DFT results

AlSb (F-43m) with C on 6.25% of the Sb sites (1.1×10²¹ cm⁻³), periodic array of neutral dopants, at the undoped r2SCAN+rVV10 lattice, no spin-orbit coupling by r2SCAN (remark: not checked against measurements) → E_VBM − EF 0.212 eV, E_CBM − EF 1.564 eV